Computed values

With HISS, we obtain for interstitial O near the interface of Al2O3 on cation-terminated In0.5Ga0.5As(001) (6.0 Å into the In0.5Ga0.5As from interface 2, the lower cation-terminated (001) face of In0.5Ga0.5As against Al2O3, bonded to 1 As + 1 Ga + 1 In at charge +2, bonded to 2 Ga + 2 In at charge -2, Fermi level at the VBM of In0.5Ga0.5As, against O2 molecules) (remark: one site in one model; its depth differs with its charge; not checked against measurements) a formation energy, charge state +2 of -1.59 eV, a formation energy, charge state +1 of -1.22 eV and a formation energy, charge state -2 of 1.40 eV.
With r2SCAN+rVV10//rev-vdW-DF2, we obtain for SiH3SiHSiH3 adsorbed on Si-terminated NbSi2(10-12) precovered with 9.1 Cl per nm² (1.53 nm² cell) (remark: the same calculation in rev-vdW-DF2 missed its lab check on clean surfaces; the surface itself rearranges; the layer rearranges into a higher form than its reference, and a lower one may exist; the layer has a lower arrangement that the search missed; the search may have missed a lower arrangement of the layer; may include a further rebuilding of the surface) a formation energy with SiH4(g) and H2(g) as reference states of 0.18 eV.
Calculations on Hf-site La near the a-HfO2/a-SiO2 interface (0.4 Å into the amorphous SiO2 from interface 2, at a site bonded to 7 O, Fermi level at the VBM of amorphous HfO2, against double hcp La and hcp Hf) with HSE06 (remark: one site in one model; a hybrid's energy for a metal is a doubtful reference; not checked against measurements) yield a formation energy, charge state -1 of 3.08 eV.
With RPBE//rev-vdW-DF2, we obtain for Ir(cod)Cp adsorbed on Ir(211) (cod: 1,5-cyclooctadiene) (remark: the same calculation in rev-vdW-DF2 missed its lab check; an adsorbate's ring lies on the surface, and has nearly left its metal) a formation energy (against Ir(cod)Cp(g)) of -1.28 eV and a formation energy w.r.t. Ir(s) + CH4(g) + H2(g) of 14.90 eV.
Calculations on CH3O on the (0001) surface of ruthenium precovered with 9.8 oxygen atoms per nm² (cell cross-section 1.02 nm^2) with rev-vdW-DF2 (remark: this method missed its lab check on clean surfaces) yield a formation energy relative to CH4(g), H2O(g) and H2(g) of 0.65 eV and a ΔE_ads relative to the clean surface (positive = weaker adsorption) of 0.31 eV.
Calculations on HCOO adsorbed on Mo(110) precovered with 1.7 (CH3)3CN per nm² (1.75 nm² cell) with rev-vdW-DF2 (remark: this method missed its lab check on clean surfaces) yield a formation energy relative to H2O(g), CH4(g) and H2(g) of -0.28 eV.
With HSE06, we obtain for O_i defect in amorphous In-Ga-Zn oxide, cation ratio In:Ga:Zn = 2:1:1 (at a site where it rests at charge 0 as a peroxide ion, with O bonded to In at 2.18 Å, Ga at 2.19 Å, In at 2.24 Å, and O bonded to In at 2.11 Å, Fermi level at the conduction band minimum, against ½O2) (remark: a learned potential made the glass; not checked against measurements, and a related check on crystals missed; a single hole may be bound too weakly; one site in one model; a lower form of another sort isn't counted) a formation energy of the defect in the -1 charge state of 0.78 eV.
With rev-vdW-DF2, we obtain for Ni(CH3C(O)CHC(CH2)O)(acac) adsorbed on Al-terminated NiAl(100) (acac: acetylacetonate) (remark: this method missed its lab check; some starts fell apart, so it may be short-lived) a formation energy referenced to solid Ni and gas-phase CH4, H2O and H2 of 4.48 eV.